Computed values

## HgIr2S4 (#227), 193Ir Mössbauer spectrum
r2SCAN meta-GGA results
iridium quadrupole splitting Δ: -1.98 mm/s
Vzz at the Ir nucleus: -12.9 ×10²¹ V/m²
Ir-site field-gradient asymmetry parameter: 0.00

## Ba(N3)Cl (#11), temperature: 300 K
r2SCAN meta-GGA results
cutoff frequency for 90% of the phonon heat transport: 126 cm^-1